| compound | symmetry | theory | volume [Å³/atom] |
|---|---|---|---|
| MgTi$_2$I$_6$ | R$\bar{3}$m, No. 166 | r2SCAN+rVV10 | 33.5 |
| Zn$_4$FeGaO$_7$ | P3m1, No. 156 | r2SCAN+U | 11.3 |
| La$_2$CdGeO$_6$ | R$\bar{3}$, No. 148 | r²SCAN | 13.0 |
| Fe3ZnC | R-3m | r²SCAN | 11.3 |